DFT results

Formula; Method; Remark; Formation energy taking Rh(s), CH₄(g), H₂O(g) and H₂(g) as the reference states [eV]
Rh(CH₃C(O)CHC(CH₂)O)(C₂H₄)₂ adsorbed on the Rh(100) surface; optB88-vdW//rev-vdW-DF2; "the same calculation in rev-vdW-DF2 missed its lab check; some starts fell apart, so it may be short-lived"; 6.88